DFT results

crystal  space group  case  functional  result
Ba2RuPbS6  P4/mmm  -  HSE  net spin moment 0.31 μB/atom
TaW3S5Se3  Cm  under biaxial strain of -2% in the (100) plane  rev-vdW-DF2  cell volume per atom 18.6 Å^3/atom